When Ba₂Ca₂BiTe₂Br (I4/mmm) is calculated with r2SCAN (remark: doubtful: the cell and its end members may not have kept one structure), the energy relative to the composition-weighted average of Ba₄BiTe₂Br and Ca₄BiTe₂Br in their I4/mmm forms is 65.78 meV per atom.